We ran LAK on r2SCAN geometries on an In atom (bonded to 5 O; 3.37 Å from the defect) at an O vacancy (charge +2; the missing O was bonded to 3 In and 1 Zn; nearest metals In at 2.5 Å, In at 2.6 Å, Zn at 2.7 Å, In at 2.9 Å and In at 3.4 Å) in amorphous In-Ga-Zn-O (In:Ga:Zn = 3:1:1) (remark: such values missed their lab check, which had only other elements; a learned potential made the glass) and found that its ¹¹⁵In quadrupole coupling C_Q (eQV_zz/h) is -228 MHz.
We ran HSE06 hybrid DFT on Br on O's site in monoclinic HfO2 in P21/c (on the 4e site with 3 Hf + 1 O neighbours at a mean 2.19 Å) and found that its distance between Br and its nearest neighbor O in the +3 charge state is 1.98 Å and its off-centre displacement of the Br atom at charge +3 is 1.54 Å.
When the loss of one O atom from adsorbed N$_2$O to the Mo(110) surface, leaving N$_2$* and O*, at a N(CH$_3$)$_2$ precoverage of 4.5 per nm² (1.12 nm² of surface per periodic cell) is calculated with RPBE//rev-vdW-DF2 (remark: an adsorbed state may be short-lived; it may split as it lands; the barrier may be far too high, as the path may not begin at the reactant's lowest pose; the barrier may be far too high, as the top wasn't joined to the reactant; no saddle, as the path falls straight to the products), the peak energy of the proposed reaction pathway with respect to the adsorbed reactant is 0.44 eV.
We ran binary-encounter-Bethe (BEB) theory on G0W0 levels//ωB97X-D3(BJ) on gaseous SeH(NH2) (name: amidohydridoselenium) (remark: not checked against measurements) and found that its electron-impact total ionization cross section (TICS) at 70 eV is 7.64 Å², its electron-impact total ionization cross section (TICS) at 100 eV is 7.22 Å², its electron-impact total ionization cross section (TICS) at 200 eV is 5.51 Å², its electron-impact total ionization cross section (TICS) at 500 eV is 3.13 Å² and its electron-impact total ionization cross section (TICS) at 1000 eV is 1.87 Å².